1. ZnMnSi2O6 (C2/c): r2SCAN+U formation energy per atom -2.63 eV/atom
2. Fr3In2Br9 (R-3c): r2SCAN+rVV10 formation energy per atom -1.51 eV/atom
3. Tl2V8O21 (C2/m): r2SCAN formation energy per atom -2.36 eV/atom
4. AgCuIn2Te4 (I-4): r2SCAN+rVV10 formation energy per atom -0.33 eV/atom